Simulation summary

amorphous InGaZnO4 (cooled at 3 K/ps), Ga atom (bonded to 4 O; 3.18 Å from the defect) at an O vacancy holding one H (charge -1; as H on metal; the missing O was bonded to 1 In, 1 Ga and 2 Zn; nearest metals Ga at 1.7 Å, Zn at 1.9 Å, In at 2.4 Å, Zn at 2.5 Å and Ga at 3.5 Å)
functional: LAK on r2SCAN geometries
remark: such values missed their lab check; a learned potential made the glass; it may ionize in a larger cell; metals trap two of the electrons, and in HSE06 such forms are almost never as stable as charge +1
⁷¹Ga quadrupolar coupling constant C_Q: 13.8 MHz